Calculated properties

formula, system, theory, length of the F–Si bond at the defect center in a supercell of 64 lattice sites with single-k-point sampling [angstrom]
diamond cubic Si, "substitutional Au atom complexed with F at an interstitial site, charge -1, C1 but nearly Cs symmetry", RPBE at r²SCAN's lattice, 1.651